Calculated properties

Q: What does DFT-HSE06 give for intermetallic TaNbNi (No. 69)?
A: The computed electronic band gap is 0.00 eV.

Q: What does DFT-r2SCAN give for MgGa2Te4 (Ama2)?
A: The atomic volume is 32.7 A^3/atom.

Task: estimate the DFT-HSE06 result for intermetallic MgCdSc<sub>3</sub>Ag (No. 139) ((110) in-plane biaxial strain of +1%).
Answer: density of states N(E) averaged over approximately E<sub>F</sub> ± 0.4 eV 0.592 states/eV per atom, strain energy 1.544 meV per atom and average in-plane stress (tensile positive) 1.073 GPa

Q: What does DFT-HSE06 give for intermetallic CeSn (No. 194)?
A: The computed electronic band gap is 0.00 eV.

Q: What does DFT-r2SCAN give for intermetallic TiW<sub>2</sub>Al<sub>6</sub> (No. 21)?
A: The density of states N(E) averaged over approximately E<sub>F</sub> ± 0.2 eV is 0.716 states/eV per atom.

Task: estimate the DFT-PBEsol result for K2Pt4SeS5 (Cm) (on the lattice of Rb2Pt4SeS5).
Answer: average electron effective mass 0.45 m0

Task: estimate the DFT (LDA) result for C<sub>20</sub>H<sub>17</sub>N<sub>3</sub>O<sub>3</sub> (No. 1) (external pressure of 0.5 GPa).
Answer: computed lowest direct bandgap 2.827 eV

Q: What does AM05 give for Rb<sub>2</sub>NaMnH<sub>6</sub> (rubidium sodium manganese hydride) (No. 164)?
A: The atomic volume is 17.9 A^3/atom.

Task: estimate the rev-vdW-DF2 result for Al<sub>2</sub>Te<sub>5</sub> (aluminum telluride) (No. 36).
Answer: formation energy -0.32 eV per atom

Task: estimate the DFT-HSE06 result for intermetallic IrGa<sub>2</sub> (No. 225).
Answer: computed electronic band gap 0.00 eV

Q: What does DFT-PBEsol give for intermetallic Y<sub>4</sub>Ir<sub>3</sub>Au (No. 123) (external pressure of 3 GPa)?
A: The atomic volume is 19.7 A^3/atom.

Task: estimate the DFT (LDA) result for Zr<sub>3</sub>Pt<sub>2</sub>Si<sub>4</sub> (zirconium platinum silicide) (No. 12).
Answer: density of states N(E) averaged over approximately E<sub>F</sub> ± 0.2 eV 0.289 states/eV per atom

Task: estimate the HSEsol result for BSe (No. 42).
Answer: computed lowest direct bandgap 3.903 eV and optical transition energy (median) 7.122 eV

Q: What does DFT-r2SCAN give for Lu<sub>5</sub>BiSe<sub>4</sub> (lutetium bismuth selenide) (No. 71)?
A: The elastic-constant Debye temperature T<sub>D</sub> is 215.4 K.

Task: estimate the rVV10 result for RePtSe<sub>2</sub>Te<sub>2</sub> (No. 164).
Answer: bulk modulus K 50 GPa

Q: What does DFT-PBEsol give for Ge<sub>3</sub>Se (No. 63)?
A: The density of states N(E) averaged over approximately E<sub>F</sub> ± 0.2 eV is 0.428 states/eV per atom, the modulus of rigidity (Hill average) is 24.91 GPa, the Hill Young's modulus E<sub>H</sub> is 65.91 GPa, the Poisson's ratio ν<sub>H</sub> in the Hill approximation is 0.323, the longitudinal wave speed c<sub>L</sub> in a polycrystal is 3.920 km s⁻¹ and the transverse sound velocity v<sub>t</sub> of the polycrystalline aggregate is 2.005 km s⁻¹.